Computed values

| crystal | symmetry | system | theory | theoretical energy gap [eV] |
|---|---|---|---|---|
| HfSnMgN | Cmcm | constrained to the HfSnZnN lattice | HSE06 hybrid DFT | 0.00 |